Formula & Symmetry & System & Theory & Remark & Result \\
\hline
trigonal CCr$_{3}$N$_{3}$Ta & P3m1 & - & WC & - & DOS within ~0.2 eV of E$_{F}$ 0.414 states/eV per atom \\
tetragonal Li$_{4}$NbO$_{4}$ & I4/m & at p = 16 GPa & r2SCAN+rVV10 & - & DOS within ~0.2 eV of E$_{F}$ 0.025 states/eV per atom \\
monoclinic CuBr$_{2}$ (copper(II) bromide) & C2/m & - & PBE+D3(BJ) & - & DOS within ~0.2 eV of E$_{F}$ 0.657 states/eV per atom; avg. Fermi velocity v$_{F}$ 3.571 10⁵ m/s \\
monoclinic ordered Hf$_{0.25}$Ti$_{0.75}$Si & Pm & -4.5% (001) biaxial strain & MS2 & - & DOS within ~0.2 eV of E$_{F}$ 0.307 states/eV per atom \\
hexagonal WP (tungsten phosphide) & P-6m2 & - & GGA-PBE & - & DOS within ~0.2 eV of E$_{F}$ 0.399 states/eV per atom; avg. Fermi velocity v$_{F}$ 6.586 10⁵ m/s \\
MoReSe$_{4}$ & - & 2D form, in-plane uniaxial ε = -1.6%, ⊥ shortest lattice translation & GGA-PBEsol & - & DOS within ~0.2 eV of E$_{F}$ 0.485 states/eV per atom \\
hexagonal Pt$_{2}$Si (diplatinum silicide) & P-62m & - & LDA (VWN) & - & DOS within ~0.2 eV of E$_{F}$ 0.198 states/eV per atom \\
hexagonal TaN (tantalum nitride) & P6$_{3}$/mmc & (0001)-plane biaxial strain: -4.5%, cell clamped out of plane & GGA-PBEsol & - & DOS within ~0.2 eV of E$_{F}$ 0.185 states/eV per atom; avg. Fermi velocity v$_{F}$ 6.042 10⁵ m/s; E$_{strain}$ 129.5 meV atom⁻¹; average in-plane stress (σ$_{xx}$ + σ$_{yy}$)/2 (tensile > 0) -48.01 GPa \\
tetragonal CrCuKN$_{2}$ & P-4m2 & keeping the KCuWN$_{2}$ lattice & LAK & doubtful & DOS within ~0.2 eV of E$_{F}$ 0.318 states/eV per atom \\
orthorhombic C$_{2}$Ge$_{2}$PbSi$_{3}$ & Cmm2 & uniaxial strain ε = -3% along [001] & GGA-PBE & - & DOS within ~0.2 eV of E$_{F}$ 0.311 states/eV per atom; E$_{strain}$ 4.333 meV atom⁻¹; stress along the uniaxial loading direction (positive for tension) -2.717 GPa \\
cubic InNi$_{2}$Ti & Fm-3m & (001)-plane biaxial strain: +1.5%, cell clamped out of plane & LAK & - & DOS within ~0.2 eV of E$_{F}$ 0.833 states/eV per atom; avg. Fermi velocity v$_{F}$ 2.969 10⁵ m/s \\
rhombohedral C$_{5}$Nb$_{2}$V$_{2}$W & R-3m & +1% (0001) biaxial strain & GGA-PBEsol & - & DOS within ~0.2 eV of E$_{F}$ 0.515 states/eV per atom; E$_{strain}$ 3.301 meV atom⁻¹; average in-plane stress (σ$_{xx}$ + σ$_{yy}$)/2 (tensile > 0) 5.500 GPa \\
monoclinic CoIrNi$_{2}$Si$_{4}$ & Pm & - & TPSS & - & DOS within ~0.2 eV of E$_{F}$ 0.359 states/eV per atom \\
TiTaNb2Co4 & Amm2 & +0.8% uniaxial strain along [001] & GGA-PBE & - & DOS within ~0.2 eV of E$_{F}$ 0.920 states/eV per atom \\
orthorhombic CrMoN$_{2}$ & Pmm2 & -1% (001) biaxial strain & GGA-PBE & - & DOS within ~0.2 eV of E$_{F}$ 0.637 states/eV per atom; avg. Fermi velocity v$_{F}$ 3.405 10⁵ m/s; E$_{strain}$ 4.715 meV atom⁻¹; average in-plane stress (σ$_{xx}$ + σ$_{yy}$)/2 (tensile > 0) -8.162 GPa \\
tetragonal SiSnTe & P4/nmm & - & DFT-LDA & - & DOS within ~0.2 eV of E$_{F}$ 0.415 states/eV per atom \\
MoNbSe$_{4}$ & - & 2D form, both in-plane lattice constants changed by +0.75% & revPBE & - & DOS within ~0.2 eV of E$_{F}$ 0.599 states/eV per atom \\
PdPt & R-3m & - & r2SCAN+rVV10 & - & DOS within ~0.2 eV of E$_{F}$ 1.653 states/eV per atom; avg. Fermi velocity v$_{F}$ 3.758 10⁵ m/s \\
hexagonal close-packed vanadium & - & - & revTPSS & - & DOS within ~0.2 eV of E$_{F}$ 1.706 states/eV per atom \\
hexagonal MoN$_{2}$Nb & P6$_{3}$/mmc & +3% (0001) biaxial strain & GGA-PBEsol & - & DOS within ~0.2 eV of E$_{F}$ 0.373 states/eV per atom \\
Ti4HgPbC2 & P-6m2 & - & revPBE & - & DOS within ~0.2 eV of E$_{F}$ 0.392 states/eV per atom \\
Se$_{3}$TeVZr & - & 2D form & r²SCAN & - & DOS within ~0.2 eV of E$_{F}$ 0.397 states/eV per atom; spin polarisation of the electronic states near the Fermi level 65.23 %; largest atomic spin magnetic moment 1.441 μB \\
tetragonal ClO$_{2}$W & P4/mmm & - & PBE+U & - & DOS within ~0.2 eV of E$_{F}$ 0.323 states/eV per atom; avg. Fermi velocity v$_{F}$ 6.071 10⁵ m/s \\
L12 Fe$_{3}$Ni & - & - & MS2 & - & DOS within ~0.2 eV of E$_{F}$ 0.981 states/eV per atom; avg. Fermi velocity v$_{F}$ 3.361 10⁵ m/s; spin polarisation of the electronic states near the Fermi level 1.42 %; largest atomic spin magnetic moment 1.905 μB \\